Within transition-state theory with Eckart tunneling on PBE0-D3(BJ)//ωB97X-D3(BJ), the gas-phase oxidative addition Ru(chd)(CO)2 + HF → RuH(chd)F(CO)2 (chd: 1,3-cyclohexadiene) (remark: the same calculation in ωB97M-V missed its lab check on rates; may be far slower at low pressure) is found to have a log₁₀[k∞(100 °C)/(cm³ molec⁻¹ s⁻¹)] of -25.5, a log₁₀[k∞(200 °C)/(cm³ molec⁻¹ s⁻¹)] of -22.9, a log₁₀[k∞(300 °C)/(cm³ molec⁻¹ s⁻¹)] of -21.2 and a log₁₀[k∞(400 °C)/(cm³ molec⁻¹ s⁻¹)] of -20.0.
The ligand transfer F* + B(CH3)3 → CH3* + BF(CH3)2, which hands CH3 to a top Al atom (originally bonded to 4 F and 2 O) on amorphous-phase AlOF (1.39 nm² surface cell) was studied in ωB97M-V//r2SCAN+rVV10 (remark: r2SCAN+rVV10 missed its lab check on barriers; includes a rearrangement after desorption; one site of one small amorphous model; the starting site has a lower form), where its overall activation energy with desorption included, taken as the largest climb from any state to a later one equals 1.54 eV.
Within HSE, a Ni_Ge center in alpha-quartz germanium oxide (remark: this charge state isn't settled) is found to have a nearest-neighbour Ni–O distance, charge state +3 of 1.75 Å, an off-centre displacement of the Ni atom at charge +3 of 2.28 Å, a nearest-neighbour Ni–O distance, charge state +2 of 1.82 Å, an off-centre displacement of the Ni atom at charge +2 of 1.92 Å, a nearest-neighbour Ni–O distance, charge state -1 of 1.81 Å and an off-centre displacement of the Ni atom at charge -1 of 0.03 Å.
V_Ga decorated with H near the a-HfO2/a-InGaZnO4 interface (distance from interface 1 into the amorphous InGaZnO4: 1.0 Å) was studied in r²SCAN (remark: one site in one model; a metastable level in HSE06; the glass itself may hold the carrier; includes a wider rearrangement of the stack; an unsure charge correction; the same calculation in HSE06 missed its lab check), where its +3/+2 trap level above the valence band edge of amorphous InGaZnO4 equals 0.92 eV.
Within r2SCAN+rVV10 with HSE06 band edges, a P_i center in cristobalite-like germanium(IV) selenide in I-42d, No. 122 (optimal growth conditions for doping, P at 0 eV on a chemical-potential scale where the pure element is 0) (remark: a lower state may be missing; the guest may have taken a host atom's site; not checked against measurements) is found to have a charge-state +1 formation energy (EF at the VB maximum) of 0.93 eV.
A C atom (in CHO2; bonded to H and 2 O) of reacted HCOOH (split into CHO2 (on In) and H (on O)) on clean (111) facet of bixbyite-structured In2O3 (surface coverage 0.56 nm⁻²) was studied in r2SCAN on r2SCAN+rVV10 geometries (remark: other products may be lower), where its Q_Bader of C (ground state) equals 1.67 e.
a single Au adatom at a square-microfacet (A-type) step on the Zr(0001) surface was studied in RPBE (remark: the program warned about an electronic state; the slab's magnetism may be an artefact), where its adatom energy at the step bottom relative to the terrace equals -0.277 eV.
Mg/Hf co-substituted wurtzite Al0.67Sc0.33N with cation-site fractions of 4.17% Mg and 4.17% Hf (zero pressure, one Al28Sc16Hf2Mg2N48 SQS) was studied in HSE06 on r2SCAN+rVV10 geometries (remark: this method missed its lab check), where its calculated E_gap (counting any defect levels) equals 4.25 eV.
Within LAK on r2SCAN geometries, an O atom (bonded to 4 In; 3.45 Å from the defect) at an O vacancy holding two H (charge 0; as two H on metals; the missing O was bonded to 3 In; nearest metals In at 2.0 Å, In at 2.3 Å, In at 2.5 Å, Zn at 2.9 Å and In at 3.4 Å) in amorphous oxide of In and Zn in the atomic ratio 5:1 (remark: such values missed their lab check; a learned potential made the glass) is found to have a ¹⁷O NMR quadrupolar coupling parameter C_Q of 1.65 MHz.
Within PBEsol on r2SCAN+rVV10 geometries, perovskite-type NaTaO3 ((001) epilayer with +2% biaxial strain, sp. gr. P1, pseudocubic a ≤ b) (remark: not checked against measurements) is found to have a mean Z*aa(O) of -3.04 e, a ⟨Z*bb⟩ of O of -3.15 e and an average Born effective charge of O along the c axis of -3.13 e.
Within r²SCAN, Li dissolved in iridium(IV) oxide (IrO2) in P42/mnm, No. 136 (chemical potentials bounded by the elemental phases or spontaneous vacancy formation, competing compounds not considered) (remark: not checked against measurements) is found to have an equilibrium interstitial diffusion activation energy Q in the Ir-rich limit, measured from its lowest-energy site of 0.22 eV and an equilibrium interstitial diffusion activation energy Q in the O-rich limit, measured from its lowest-energy site of 2.74 eV.
Within r²SCAN, an O atom (bonded to 2 In and 1 Ga at 1.85 to 2.22 Å) in amorphous In-Ga oxide (In:Ga = 1:1) (defect-free, quenched sample 7) (remark: such values missed their lab check; a learned potential made the glass) is found to have a ¹⁷O NMR quadrupolar coupling parameter C_Q of 4.55 MHz and a quadrupole asymmetry parameter η of 0.33.
Within r2SCAN on r2SCAN+rVV10 geometries, an unsupported (010) nanosheet comprising 6 cationic layers of orthorhombic Pca21-ZrO2 (polar c axis, 2×1 surface cell (54 Å²), unpassivated, 1 Sr_Zr + 1 V_O per cell, Sr in the subsurface (second) cation layer) (remark: the same calculation in r2SCAN+rVV10 missed its lab check; includes a rearrangement of a face with the dopants in the middle) is found to have an energy of segregation from the centre of the film (negative if favourable) of 0.168 eV per Sr.
A metal with a share of the trapped electrons at an O vacancy holding one H (charge -1; with two electrons trapped on metals) in amorphous In-Ga-Zn oxide (In:Ga:Zn = 3:2:1) was studied in LAK on r2SCAN geometries (remark: such values missed their lab check, which had only other elements; a learned potential made the glass; most sites may ionize in a larger cell; some sites include a lasting rearrangement of the glass; most sites are probably less stable than at charge +1), where its average of abs(C_Q) for indium-115 over the 3 sites where it is bound to 4 O and 1 H equals 289 MHz and its mean absolute ¹¹⁵In NQCC (C_Q) for the 10 sites with 5 O in the first coordination shell equals 174 MHz.
Within HSE06 ΔSCF on r2SCAN+rVV10 geometries, a C atom (bonded to 3 H and C; one of 2 alike) of intact adsorbed acetylacetone (enol) on fluorine-terminated m-HfO2(001) with a bridging F density of 7.6 nm⁻² (surface coverage 0.95 nm⁻²) (remark: its lab check passed, but had no case like this; one of several forms of this termination; the surface is metastable, as it has a lower form) is found to have a C 1s core-level binding energy (CLBE, from the surface's pre-adsorption vacuum level, aligned to one measured peak) of 291.26 eV.
Within rev-vdW-DF2//r2SCAN+rVV10, the etch step (*Ge)GeF3 + HCl(g) → *GeH + GeClF3(g) (HCl breaking the last Ge-Ge back bond; once the site has reacted with 2 F2) on Ge(111) covered by 1 ML F (one per top Ge atom) (1.25 nm² surface cell) (remark: r2SCAN+rVV10 missed its lab check on barriers; an adsorbed atom starts beneath the surface; other bonds change too) is found to have an energy barrier from the adsorbed state of 1.91 eV, an ETS relative to the separated reactants of 1.70 eV, a reverse reaction barrier with the products still adsorbed of 1.48 eV and an overall activation energy with desorption included, taken as the largest climb from any state to a later one of 1.91 eV.